First-principles data

At the LMBJ level, ZrGeO4 (Cmmm) (+0.8% biaxial strain in the (010) plane) shows a theoretical band-gap energy of 3.01 eV.